Simulation summary

crystal; symmetry; theory; remark; energy difference ΔE with respect to the P4/mmm arrangement having 67% dissimilar-atom pairs [meV/atom]
FeGe2Mn; Cmmm; BEEF-vdW; doubtful: it includes the strain energy of another functional's geometry; 3.107